First-principles data

Compound; System; Method; Remark; Hirshfeld magnetic moment of Na [μB]; Total spin moment M_tot [μB]
one Na atom on free-standing graphene with a divacancy whose 4 rim atoms are replaced by N; where it lands; r2SCAN+rVV10; the spin state depends on the k-mesh; 0.01; 0.99